Simulation summary

formula & symmetry & case & functional & remark & result \\
\hline
ceria (CeO2) & Fm-3m & interstitial Ar & r2SCAN meta-GGA & the guest may have taken a host atom's site & distance from the Ar atom to its nearest neighbour, O (charge +2) 2.53 Å \\
B-Nb$_2$O$_5$ & - & Ar interstitial defect & HSE06 hybrid DFT & - & distance from the Ar atom to its nearest neighbour, O (charge +4) 2.53 Å; distance from the Ar atom to its nearest neighbour, O (charge 0) 2.42 Å \\
zircon-type HfSiO$_4$ & - & Ar interstitial defect & HSE06 hybrid DFT & - & distance from the Ar atom to its nearest neighbour, O (charge 0) 2.29 Å; distance from the Ar atom to its nearest neighbour, O (charge -2) 2.34 Å \\
O6 Pb2 Ti1 Zr1 & R3m & Ar interstitial defect & HSE06 hybrid DFT & this charge state isn't settled & distance from the Ar atom to its nearest neighbour, O (charge 0) 2.47 Å \\